Computed values

Task: estimate the unimolecular rate theory on CCSD(T)//PBE0-D3(BJ) result for gaseous SiCl3N(CH3)2 (10 Pa in 100 Pa of N2) (remark: the same calculation in ωB97M-V missed its lab check on main-group rates).
Answer: log10 of the upper limit to the total single-step unimolecular decomposition rate in s⁻¹ at 100 °C -31.5, log10 of the upper limit to the total single-step unimolecular decomposition rate in s⁻¹ at 200 °C -20.8, log10 of the upper limit to the total single-step unimolecular decomposition rate in s⁻¹ at 300 °C -13.7, log10 of the upper limit to the total single-step unimolecular decomposition rate in s⁻¹ at 400 °C -8.8 and temperature at which the upper bound on the total single-step unimolecular decomposition rate constant reaches 0.01 s⁻¹ 610 °C

Q: What does RPBE//rev-vdW-DF2 give for C2H2 adsorbed on Rh(111) precovered with 4.0 C per nm² (1.01 nm² cell) (remark: the same calculation in rev-vdW-DF2 missed its lab check on clean surfaces)?
A: The binding energy to the surface (negative if bound) is -1.74 eV and the change in adsorption energy relative to the clean surface (positive = weaker binding) is 0.36 eV.

Task: estimate the DD-RSH-CAM result for the point defect Ga$_{Si}$ in c-Si (remark: a further charge may be stable; this method missed its lab check).
Answer: highest stable defect charge state 0.00 e and q$_{min}$ (lowest stable charge state) -1 e

Task: estimate the ωB97X-D3(BJ) result for gaseous TaCl4(acac)⁺ (doublet, cation of: (acetylacetonato)tetrachlorotantalum).
Answer: net atomic charge of tantalum in the Hirshfeld scheme 0.62 e, Hirshfeld q$_{min}$(Cl) -0.12 e, maximum Hirshfeld partial charge among the Cl atoms -0.03 e, net charge on the acac moiety from Hirshfeld population analysis 0.68 e, Hirshfeld N$_α$ − N$_β$ for the Ta atom 0.00 and lowest Hirshfeld spin population on a single Cl atom 0.00

Task: estimate the ωB97M-V//PBE0-D3(BJ) result for the gas-phase reaction SiMe3(NEt2) + HF → SiMe2F(NEt2) + CH4.
Answer: molar enthalpy of reaction, Δ_rH_m, at 298 K -163.1 kJ/mol, Gibbs free energy change of the reaction at 298 K and 1 bar -162 kJ/mol, Gibbs free energy change of the reaction at 500 K and 1 bar -161 kJ/mol and Gibbs free energy change of the reaction at 700 K and 1 bar -159 kJ/mol

Task: estimate the r2SCAN+rVV10//rev-vdW-DF2 result for NbBr4 adsorbed on Si-terminated NbSi2(10-12) (remark: the same calculation in rev-vdW-DF2 missed its lab check).
Answer: binding energy to the surface (negative if bound) -3.32 eV and energy of formation from Nb(s), HBr(g) and H$_2$(g) -6.28 eV

Q: What does rev-vdW-DF2//r2SCAN+rVV10 give for the reaction [C4H12NSi]* + MoCp2H2 → H* + [C4H12NSi]MoH(C5H5)2* (MoCp2H2 = bis(cyclopentadienyl)dihydridomolybdenum) at a full inhibitor layer of bis(dimethylamino)dimethylsilane (bound by SiMe2(NMe2)2 → SiC4H12N* + C2H6N*; 1.3 per nm²) on bare W(110) surface (surface cell area 1.48 nm²) (remark: not checked against measurements; other bonds change too)?
A: The ΔE$_r$ for forming the adsorbed products from the non-interacting reactants is 0.14 eV.

Q: What does rev-vdW-DF2//r2SCAN+rVV10 give for the reaction O-[C3H9Si]* + MoCl5 → O-MoCl4* + [C3H9Si]Cl at a full inhibitor layer of (dimethylamino)trimethylsilane (bound by SiMe3(NMe2) + H* → SiC3H9* + C2H7N; 2.5 per nm²) on amorphous Si$_2$N$_2$O surface model with NH$_2$, OH and NH groups at respective areal densities of 1.7, 3.4 and 3.4 nm⁻² (surface cell area 1.18 nm²) (remark: not checked against measurements; its edge-sharing tetrahedra may be unusually reactive; one patch of a glass that a learned potential made; the slab has a lower form)?
A: The E(separated products) − E(separated reactants) is -0.17 eV.

Task: estimate the one-shot HSE06 on r2SCAN+rVV10 orbitals and geometries result for a freestanding (100)-oriented Hf$_{0.5}$Zr$_{0.5}$O$_2$ thin film 6 cation layers thick, cut from the ferroelectric orthorhombic Pca2_1 phase (P$_s$ along c, interleaved Hf and Zr atomic layers, double-sided H$_2$O adsorption, 2 per side per 26 Å² cell) (remark: this method missed its lab check; sensitive to the arrangement of H; the k-mesh can miss a band edge).
Answer: bulk-referenced ionization potential of the positively polarized surface 6.83 eV and ionization energy from the bulk VBM at the negative polar surface 6.75 eV

Q: What does RPBE//rev-vdW-DF2 give for the surface step Pt(CH$_3$)$_2$* + O* → Pt(CH$_2$)(CH$_3$)* + OH* on the (111) face of platinum (remark: this method puts whole depositions too far uphill)?
A: The ΔE$_{rxn}$ (species adsorbed separately) is -0.19 eV.

Q: What does HSE06 hybrid DFT give for V_O in amorphous Ga-Zn-O (Ga:Zn = 1:5 at. ratio) (sample #5, 150 atoms) (remark: a learned potential made the glass; not checked against measurements; the RPA puts such levels lower in energy)?
A: The E$_C$ − ε(+2/0) with each charge state at its lowest-energy site is 0.12 eV.

Q: What does r2SCAN meta-GGA give for As-doped 3C-SiC (F-43m, 7.6×10²⁰ cm⁻³, 1.56% of C sites substituted) (neutral dopants arranged periodically, fixed undoped r2SCAN cell, without spin-orbit interaction) (remark: the same calculation in HSE06 missed its lab check)?
A: The computed bandgap shift of the undoped host with the same number of added electrons and a uniform compensating background is -0.006 eV, the electron effective mass from the plasma frequency (undoped host in jellium, same n) is 0.343 mₑ and the bare free-carrier plasmon energy of the impurity-free host with the same number of added electrons in jellium is 1.74 eV.

Task: estimate the scalar-relativistic r2SCAN result for an isolated pair of neutral Te and W atoms (lowest electronic state found, spin-unrestricted).
Answer: excess of α over β electrons at an interatomic distance of 2.2 Å 4 and excess of α over β electrons at an interatomic distance of 2.4 Å 4

Q: What does LAK on r2SCAN geometries give for a Ga atom (bonded to 4 O at 1.82 to 1.88 Å) (the higher in coupling of 2 such) in amorphous In-Ga-Zn oxide (In:Ga:Zn = 5:1:3) (defect-free, quenched sample 1) (remark: such values missed their lab check; a learned potential made the glass)?
A: The gallium-71 quadrupolar coupling C_Q is 13.4 MHz.

Task: estimate the vdW-DF2 result for atomic H adsorbed on bare Ag(111) (coverage 0.87 per nm²).
Answer: shortest interfacial H-Ag bond, adsorbate H to substrate Ag 1.97 Å

Task: estimate the ωB97M-V/SMD//B3LYP-D4 result for the aqueous cleavage of the Ge-O bond of Ge(OH)3-OSiH3 (a cluster model of SiGe's oxide) by HO2⁻ (keeping its O-O bond) (3 further explicit waters, etchant at 1 mol/L, associative path) (remark: this method missed its lab check).
Answer: ΔG of the reactant complex vs. separated reactants (25 °C) -5.5 kJ/mol, Gibbs free energy of the first transition state (Ge-O bond formation) relative to the separated reactants at 25 °C 15.5 kJ/mol, free energy of the adduct intermediate relative to the isolated reactants at 25 °C -23.5 kJ/mol, ΔG‡(TS2) with respect to the separated reactants for Ge–O bond scission at 25 °C 22.0 kJ/mol and free energy of the product complex with respect to the isolated reactants at 25 °C -0.2 kJ/mol